Simulation summary

Crystal	Symmetry	System	Theory	Sb isomer shift δ (vs. InSb) [mm/s]	Sb Mössbauer quadrupole coupling constant e²qQ [mm/s]	Vzz at the Sb nucleus [×10²¹ V/m²]	Quadrupole asymmetry parameter for antimony
ScZrNi2Sb2	I-42d	121Sb Mössbauer spectrum	r2SCAN meta-GGA	2.64	0.29	-0.67	0.40
orthorhombic La₄InSbN	Cmcm	antimony-121 Mössbauer spectra	r2SCAN+rVV10	1.42	3.21	-7.31	0.46
tetragonal K₂SbF₆	P4₂/mnm	antimony-121 Mössbauer spectra	r2SCAN meta-GGA	-2.63	-1.20	2.73	0.57
cubic Ti₆GaSb	Pm3̄	antimony-121 Mössbauer spectra	r2SCAN meta-GGA	2.85	0.14	-0.32	0.03
VNi7Sb2As2	I4/mmm	121Sb Mössbauer spectrum	r2SCAN meta-GGA	-0.55	-2.05	4.68	0.00
monoclinic Ba₆Sb₂AsBr₃	C2/m	antimony-121 Mössbauer spectra	r2SCAN+rVV10	1.17	-2.40	5.47	0.02
monoclinic Sc₄IrSb	P2₁/m	antimony-121 Mössbauer spectra	r2SCAN meta-GGA	1.74	-6.44	14.7	0.21
SrFe4Sb12	Im-3	121Sb Mössbauer spectrum	r2SCAN meta-GGA	-0.64	7.72	-17.6	0.40
orthorhombic Ti₂Sb	Pnma	antimony-121 Mössbauer spectra	r2SCAN meta-GGA	2.26	-2.15	4.91	0.69
hexagonal HfSbH	P6̄m2	antimony-121 Mössbauer spectra	r2SCAN meta-GGA	1.68	-0.92	2.10	0.00
TlTiSbO6	P312	121Sb Mössbauer spectrum	r2SCAN meta-GGA	8.09	-1.57	3.59	0.00
Zr5Ge2Sb	I4/mcm	121Sb Mössbauer spectrum	r2SCAN meta-GGA	2.38	-2.73	6.22	0.00
monoclinic PaSbS₄	C2/m	antimony-121 Mössbauer spectra	r2SCAN+rVV10	-8.30	-2.20	5.02	0.38
tetragonal Ba₂Mn₃Sb₂O₂	I4/mmm	antimony-121 Mössbauer spectra	r2SCAN meta-GGA	1.39	-0.92	2.10	0.21
Y5Cu2Sb	I4/mcm	121Sb Mössbauer spectrum	r2SCAN meta-GGA	1.79	1.38	-3.15	0.00
Ba2SbO2Se2	I4/mmm	121Sb Mössbauer spectrum	r2SCAN meta-GGA	-3.52	7.38	-16.8	0.00